Computed values

According to r²SCAN+rVV10, an R-stacked bilayer of trigonal prismatic WSe₂ with the top-layer anions directly above the bottom-layer metal atoms (vertical pressure Pz = 1 GPa, site labels in bottom-up order, uppercase anions) (remark: not checked against measurements) has a net electron gain of the top layer from the bottom layer of 1.92 ×10¹² cm⁻².